Computed values

According to PBEsol, tetragonal LiCaBN2 (I-4m2) has a me* of 0.54 m0.
At the r2SCAN level, cubic Cs2AgBiCl6 (-2.25% (001) biaxial strain) shows a me* of 0.38 m0.
According to PBEsol, rhombohedral Pb2Zn3STe4 (R3m) (remark: doubtful: the gap is so narrow that the bands may be inverted) has a me* of 0.57 m0.
At the HSE06 level, trigonal Li2SnF6 (P321) (+2% (10-10) biaxial strain) (remark: doubtful: this method may have relaxed the cell to another structure than the given one) shows a me* of 0.76 m0.
At the rVV10 level, triclinic C18H12F4 (P-1) ([010] axis strained uniaxially by -2%) (remark: doubtful) shows a me* of 1.91 m0.
According to PBEsol, Sc2In2BN5 (R3m) (at 20 GPa) has a me* of 0.51 m0.
At the r2SCAN level, trigonal BaRhO6I (P312) (under 10 GPa) (remark: doubtful: two programs disagree under PBEsol) shows a me* of 1.20 m0.
At the PBEsol level, rhombohedral Bi2Te3 (R-3c) shows a me* of 0.13 m0. In experiments on Bi2Te3 (tetradymite, R-3m), the electron mass is 0.58 m_e (density-of-states).